DFT results

1. beta-trisilicon tetranitride, C at the N position, charge 0, spin 1/2, on the N site with 3 Si at a mean 1.73 Å, about C3h symmetry, nucleus: N with 3 Si at 1.74 Å, 2.84 Å from the atom with the most spin, mean of 2 alike: r2SCAN on HSE06 geometries e²Qq/h (¹⁴N) -1.92 MHz, spin-up minus spin-down electron count in the atom's Voronoi cell 0.066 electrons
2. aluminium nitride, C at the N position, charge +2, spin 1/2, about Cs symmetry, nucleus: N with 4 Al at 1.84 to 1.91 Å, 3.16 Å from the atom with the most spin, mean of 2 alike: hybrid DFT (HSE06) (remark: this charge is never the stable one; the ground state is unsure; the sign means little, as η is near 1) e²Qq/h (¹⁴N) -0.37 MHz, quadrupole asymmetry parameter 0.98